Calculated properties

Rb2AgTaS4 in Fddd / TM (remark: doubtful: it includes the strain energy of another functional's geometry) / enthalpy of formation -1.08 eV atom⁻¹
monoclinic HfNb3C2N2 in Cm / r2SCAN+SOC (remark: doubtful: it includes the strain energy of another functional's geometry) / enthalpy of formation -1.07 eV atom⁻¹